| Crystal | Space group | Case | Method | Remark | Result | experiment |
|---|---|---|---|---|---|---|
| Ga2Y | P6/mmm, hexagonal | - | LDA+SOC | - | calculated band-gap energy 0.0 eV | band gap = 0 eV (C32, a metal, no gap) |
| TaWSe3Te | P3m1, trigonal | - | PBE+D3(BJ) | - | ρ_calc 9.352 g/cc; average nearest-neighbour interatomic distance 2.598 angstrom; unit cell dimension a 3.407 angstrom; c 12.88 angstrom; Ta-site bond length averaged over the 6 nearest neighbours 2.591 angstrom | - |
| Sc3In2AlN6 | P3m1 | -0.75% biaxial strain in the (0001) plane | CHGNet 0.3.0+D3(BJ) (machine-learned potential) | - | E_strain 1.289 meV/atom; mean in-plane stress σ∥ (positive = tensile) -2.486 GPa | - |
| AlGa2ScO6 | R3, rhombohedral | ε_biax = -0.75% in the (0001) plane | PBEsol | without LO-TO splitting | highest Γ-point phonon frequency 683 1/cm | - |